DFT results

MS-B86bl gives a (101)-oriented surface of tetragonal Hf₂Ge [I4/mcm] (10.2 Å thick) a work function of 3.38 eV.
PBEsol+D3(BJ) predicts that the Znᵢ× defect in trigonal ZnTe [P3̄m1] (36-atom cell, Zn-rich growth conditions) (remark: doubtful: it includes the strain energy of another functional's geometry) has an energy of formation of 1.62 eV.